DFT results

Task: estimate the LAK on r2SCAN geometries result for an O atom (bonded to 3 In and 1 Ga; 2.91 Å from the defect) at an O vacancy (charge 0; the missing O was bonded to 2 In and 1 Ga; nearest metals In at 1.7 Å, In at 1.9 Å, Ga at 2.6 Å, Ga at 3.1 Å and Ga at 3.4 Å) in amorphous 3:2:1 indium-gallium-zinc oxide (remark: such values missed their lab check; a learned potential made the glass).
Answer: C_Q (e²qQ/h) of ¹⁷O -1.23 MHz